Computed values

At the optB86b-vdW on r²SCAN geometries level, dissolved Ni in RhSi (space group #62) (chemical-potential range limited by precipitation of the pure elements or by vacancies forming spontaneously, without other compounds as competing phases) (remark: the same calculation in r2SCAN missed its lab check) shows an equilibrium activation energy for diffusion by the Rh vacancy mechanism, relative to its most stable site (Rh-rich limit) of 5.15 eV, an activation energy for Si-vacancy-mediated diffusion at equilibrium under Rh-rich conditions, referenced to the most stable site of 2.17 eV, an activation energy for Rh-vacancy-mediated diffusion at equilibrium under Si-rich conditions, referenced to the most stable site of 3.59 eV and an equilibrium activation energy for diffusion by the Si vacancy mechanism, relative to its most stable site (Si-rich limit) of 6.87 eV.
According to optB86b-vdW on r²SCAN geometries, dissolved Pt in RhAl (space group Pm-3m) (rich limits set by the pure elements or spontaneous vacancies, ignoring other compounds) (remark: the same calculation in r2SCAN missed its lab check; this route is in doubt) has an equilibrium activation energy for diffusion by the Rh vacancy mechanism, relative to its most stable site (Rh-rich limit) of 5.21 eV, an activation energy for Al-vacancy-mediated diffusion at equilibrium under Rh-rich conditions, referenced to the most stable site of 2.48 eV, an activation energy for Rh-vacancy-mediated diffusion at equilibrium under Al-rich conditions, referenced to the most stable site of 3.17 eV and an equilibrium activation energy for diffusion by the Al vacancy mechanism, relative to its most stable site (Al-rich limit) of 7.37 eV.